First-principles data

Within r2SCAN+D4, orthorhombic CdBrF [Pmmn] is found to have a magnetic moment of 0.00 μB/atom.

orthorhombic ZnGa2P3H3Se [Cmc2_1] was studied in r²SCAN, where its magnetic moment equals 0.00 μB/atom.

Within r2SCAN+rVV10, cubic Ba4PtHg3 [Im-3m] is found to have a magnetic moment of 0.00 μB/atom.

tetragonal Nb4CoCu [P4/mcc] was studied in r²SCAN, where its magnetic moment equals 0.00 μB/atom.

Within r²SCAN, cubic Ba2HfSnO6 [Fm-3m] is found to have a magnetic moment of 0.00 μB/atom.

rhombohedral LiCdInS2 [R3m] was studied in r²SCAN, where its magnetic moment equals 0.00 μB/atom.

Within r2SCAN+rVV10, monoclinic KAgI2 [C2/c] is found to have a magnetic moment of 0.00 μB/atom.

RbNaSiO3 [Cc] was studied in r²SCAN, where its magnetic moment equals 0.00 μB/atom.

Within r2SCAN+rVV10, tetragonal Tl5S2I [I4/mcm] is found to have a magnetic moment of 0.00 μB/atom.

Within r²SCAN, orthorhombic Mg6SbP2 [Immm] is found to have a magnetic moment of 0.00 μB/atom.

Within r²SCAN, cubic Sc2PdPt [Fm-3m] is found to have a magnetic moment of 0.00 μB/atom.

Within r²SCAN, LaB2O4Cl [P-1] is found to have a magnetic moment of 0.00 μB/atom.

tetragonal Li2HgCl4 [I-42m] was studied in r2SCAN+rVV10, where its magnetic moment equals 0.00 μB/atom.

Within r²SCAN, monoclinic Pb2HoSbO6 [P2_1/c] (remark: 4f moments left out) is found to have a magnetic moment of 0.00 μB/atom.

orthorhombic CsIn3GaAs2 [Imm2] was studied in r²SCAN, where its magnetic moment equals 0.00 μB/atom.

tetragonal Li2AlBS4 [I-4] was studied in r2SCANh, where its magnetic moment equals 0.00 μB/atom.

orthorhombic Na4In2H [Cmmm] was studied in r2SCAN+rVV10, where its magnetic moment equals 0.00 μB/atom.

cubic Ca2RhH6 [Fm-3m] was studied in r²SCAN, where its magnetic moment equals 0.00 μB/atom.

Within HSE06, rhombohedral LiTa(BO3)2 [R-3] is found to have a magnetic moment of 0.00 μB/atom.

triclinic TaTe4I [P-1] was studied in r2SCAN+D4, where its magnetic moment equals 0.00 μB/atom.

rhombohedral LiF [R3m] was studied in r²SCAN, where its magnetic moment equals 0.00 μB/atom.

orthorhombic KTaB2O6 [Pmc2_1] was studied in PBEsol, where its magnetic moment equals 0.00 μB/atom.

Within r2SCAN+rVV10, tetragonal Cs2MgI2Cl2 [I4/mmm] is found to have a magnetic moment of 0.00 μB/atom.

tetragonal K2CoH5 [P4/mmm] was studied in PBE, where its magnetic moment equals 0.00 μB/atom.